DFT results

## hexagonal Pb₅Ti₃Ba in #191, no spin
DFT (r2SCAN) results
shear modulus of elasticity: 31 GPa
E-modulus: 80 GPa

## CaPbTc2O6 in Pmn21
DFT (r2SCAN) results
net spin moment: 0.0 μ_B/atom